At the rev-vdW-DF2//r²SCAN+rVV10 level, the etch step (*Si)GeH2Cl + HCl(g) → *SiH + GeH2Cl2(g) (HCl breaking the last Ge-Si back bond) on Si(111), with one H on each top Si atom (1.15 nm² cell) (remark: not checked against measurements) shows an adsorption energy before reaction (negative if bound) of -0.27 eV, a reaction energy (from the separated reactants to the separated products) of -0.10 eV, a reaction energy (from the separated reactants to the adsorbed products, before desorption) of -0.34 eV and a desorption energy of the gaseous product of 0.23 eV.
According to RPBE//r²SCAN+rVV10, the etch step (*O)2Si(OH)2 + HI(g) → (*O)2SiI(OH) + H2O(g) (HI replacing OH) on α-quartz SiO2(0001) with 9.7 geminal silanols per nm² (1.44 nm² cell) (remark: not checked against measurements) has an adsorption energy before reaction (negative if bound) of 0.13 eV, a reaction energy (from the separated reactants to the separated products) of 0.80 eV, a reaction energy (from the separated reactants to the adsorbed products, before desorption) of 0.56 eV and a desorption energy of the gaseous product of 0.23 eV.